Computed values

Crystal, System, Theory, Remark, (0/−) charge transition level below the CBM [eV], (0/−) charge transition level above the VBM [eV]
O interstitial in amorphous InGaZnO4 (cooling rate 3 K/ps), "at a site where it rests at charge 0 as a peroxide ion, with O bonded to Ga at 1.98 Å, In at 2.39 Å, In at 2.48 Å, and O bonded to Zn at 2.09 Å, Zn at 2.12 Å, Ga at 2.13 Å", HSE06 (relaxed in HSE06), "a learned potential made the glass; not checked against measurements, and a related check on crystals missed; one site in one model", 0.31, 2.39